Simulation summary

- Ba2Sr8Mg [C2/m]: r²SCAN modulus of the magnesium nuclear quadrupole coupling e²Qq/h 1.73 MHz, frequency of the uppermost Mg NQR line 0.477 MHz